Simulation summary

Calculations on CuSb (P21/m) with PET-OMat-S (machine-learned potential) yield a mean atomic volume of 19 A^3/atom.

Calculations on a (1 0 0)-oriented surface of CuPtFe (Imm2) (5.4 Å slab) with AM05 (remark: doubtful) yield a spin polarisation of the electronic states near the Fermi level of -66.23 %.

With DFT-HSE06, we obtain for a neutral Ni-on-Cu antisite in Ru2NiCu (P2/m) (32-atom cell) an average DOS within approximately ±0.4 eV of the Fermi level of 0.828 states/eV per atom.

Calculations on a (11-20)-oriented surface of GaInPdBa (R3m) (8.9 Å slab) with DFT-PBEsol yield a work function of 3.3 eV.

Calculations on Sr substituting for Ba (Sr(Ba)) in Nb2BaNaO6 (P4/mmm) (Sr doping level: 25%) with DFT-r2SCAN yield an average DOS within approximately ±0.4 eV of the Fermi level of 0.182 states/eV per atom.

Calculations on Fe3GaCu4S8 (C2) with DFT-HSE06 (remark: not the ground state) yield a largest atomic spin magnetic moment of 3.921 μB.

Calculations on a neutral K monovacancy (V(K)) (site 1 of 2) in TcKCl3 (Cc) (supercell of 40 atoms) with DFT-r2SCAN yield an average nearest-neighbor outward relaxation at the defect site of 0.089 Å and a largest displacement of a host atom of 0.580 Å.

With DFT-PBEsol, we obtain for the (001) surface of RaAg2SiSe4 (I222) (12.5 Å film) a calculated band gap of 0.9 eV.

With AM05, we obtain for a (1 0 1)-oriented surface of PtRh2Sc3 (P4/mmm) (9.1 Å slab) (remark: doubtful: it includes the strain energy of another functional's geometry) an E_surf of 2.1 J/m^2.

Calculations on a (10-11)-oriented surface of SnAu2Sb2 (R-3m) (10.6 Å slab) with MS-B86bl (remark: doubtful: it includes the strain energy of another functional's geometry) yield an E_surf of 0.7 J/m^2.

Calculations on P substituting for Te (P(Te)) (site 2 of 3) in Sc3SiTe2 (C2/m) (1 of 12 replaced) with DFT-r2SCAN yield an energy of substitution of -0.1 eV.

Calculations on Ge substituting for Ga (Ge(Ga)) (site 1 of 3) in Ga3In3P5As (Pm) (1 of 6 replaced) with DFT-r2SCAN yield an energy of substitution of 1.6 eV.